At the DFT (PBEsol) level, MoB2 [P63/mmc] (remark: without LO-TO splitting) shows a highest zone-center phonon of 925 cm-1.
At the DFT (PBEsol) level, rhombohedral SnBi2CaO6 [R3] (-0.5% strain applied along the [11-20] axis) (remark: without LO-TO splitting) shows a highest zone-center phonon of 594 cm-1.
At the DFT (PBEsol) level, VAu [P21/m] (remark: without LO-TO splitting) shows a highest zone-center phonon of 290 cm-1.
According to PET-OMAD-S+D3(BJ) (machine-learned potential), monoclinic CdSbBr [P21/m] (remark: doubtful: this method may have relaxed the cell to another structure than the given one; without LO-TO splitting) has a highest zone-center phonon of 199 cm-1.
According to r2SCAN meta-GGA, rhombohedral Al2In3P2Sb3 [R3m] (-1.5% strain applied along the [1-100] axis) (remark: without LO-TO splitting) has a highest zone-center phonon of 415 cm-1.
According to EAM (force field), L12 TiPt3 [Pm-3m] (remark: without LO-TO splitting) has a highest zone-center phonon of 240 cm-1.
At the HSE06 hybrid DFT level, omega-Ti (-1.5% strain applied along the [0001] axis) (remark: without LO-TO splitting) shows a highest zone-center phonon of 256 cm-1.
At the PET-OMat-S (machine-learned potential) level, hcp Lu (biaxial ε∥ = +2%, (11-20) plane) (remark: without LO-TO splitting) shows a highest zone-center phonon of 106 cm-1.
At the r2SCAN+D3(BJ) level, hexagonal TiSSe [P63mc] (at the lattice parameters of SnSSe) (remark: without LO-TO splitting) shows a highest zone-center phonon of 305 cm-1.
According to DFT (PBEsol), SrCd2Br5Cl [Cm] (remark: without LO-TO splitting) has a highest zone-center phonon of 192 cm-1.
According to HSE06 hybrid DFT, monoclinic AgSeO3 [P21/m] (biaxial ε∥ = +4.5%, (001) plane) (remark: without LO-TO splitting) has a highest zone-center phonon of 899 cm-1.
At the DFT (PBEsol) level, Na2Ta2SeS3 [P3m1] (remark: without LO-TO splitting) shows a highest zone-center phonon of 384 cm-1.
According to r2SCAN meta-GGA, Zn4SSeTe2 [Cm] (+3% uniaxial strain along [010], other dimensions held) (remark: without LO-TO splitting) has a highest zone-center phonon of 288 cm-1.
At the DFT (PBEsol) level, tetragonal Bi3PdZr2 [P-4m2] (remark: without LO-TO splitting) shows a highest zone-center phonon of 170 cm-1.
At the DFT (PBEsol) level, tetragonal AlTiSc2C [P4/mmm] (remark: without LO-TO splitting) shows a highest zone-center phonon of 604 cm-1.
At the DFT (PBEsol) level, rhombohedral ZnLiSeCl [R3m] (remark: without LO-TO splitting) shows a highest zone-center phonon of 334 cm-1.
At the PET-OMAD-S+D3(BJ) (machine-learned potential) level, orthorhombic Zn2HgMgO4 [Pmm2] (remark: without LO-TO splitting) shows a highest zone-center phonon of 561 cm-1.
At the optB88-vdW level, tetragonal Cs2SeI4 [I4/mmm] (under biaxial strain of +2.4% in the (001) plane, other dimensions fixed) (remark: without LO-TO splitting) shows a highest zone-center phonon of 139 cm-1.
According to HSE06 hybrid DFT, MnAlSn [I4mm] (remark: without LO-TO splitting) has a highest zone-center phonon of 387 cm-1.
According to MACE-MPA-0 (machine-learned potential), cubic AuSr2As [Fm-3m] (remark: without LO-TO splitting) has a highest zone-center phonon of 120 cm-1.
At the DFT (PBEsol) level, rhombohedral Bi2Na3Rb2Cs [R-3m] (remark: without LO-TO splitting) shows a highest zone-center phonon of 234 cm-1.
At the SevenNet-l3i5 (machine-learned potential) level, cubic AlMn [Pm-3m] (under biaxial strain of +2% in the (111) plane, other dimensions fixed) (remark: without LO-TO splitting) shows a highest zone-center phonon of 298 cm-1.
According to DFT (PBEsol), VRh [Cmmm] (+0.8% uniaxial strain along [001]) (remark: without LO-TO splitting) has a highest zone-center phonon of 311 cm-1.
At the PET-OMat-S (machine-learned potential) level, TiMoInC [P63mc] (remark: without LO-TO splitting) shows a highest zone-center phonon of 643 cm-1.